Simulation summary

| formula | space group | system | method | result |
|---|---|---|---|---|
| antiperovskite copper palladium nitride | - | S-for-N substitution, 1/8 substitution | HSE06 | density of states within about 0.4 eV of the Fermi energy 0.090 states/eV per atom |
| hexagonal aluminum diboride | P6/mmm | Cr-for-Al substitution, dopant: Cr, 12.5% | r2SCAN | density of states within about 0.4 eV of the Fermi energy 0.148 states/eV per atom; spin polarization near EF -7.39 % |